| Crystal | Symmetry | Method | Formation energy per atom [eV per atom] |
|---|---|---|---|
| V3Si2O8 | #64 | r2SCAN meta-GGA | -2.76 |